First-principles data

Q: What does r²SCAN give for an O atom (bonded to 3 In and 1 Zn; 3.16 Å from the defect) at interstitial H (charge +1; as a hydroxyl; nearest metals Zn at 2.4 Å, In at 2.6 Å, Ga at 2.6 Å, In at 2.8 Å and In at 2.9 Å) in amorphous InGaZnO4 (cooled at 270 K/ps) (remark: not checked against measurements; a learned potential made the glass; without the cell's charged background, about 0.2 eV higher per unit of positive charge; with the core hole its sign may differ)?
A: The initial-state O 1s binding-energy shift (relative to its element's mean in the defect-free film) is 0.24 eV and the initial-state O 1s binding-energy shift (relative to the same atom without the defect) is 0.07 eV.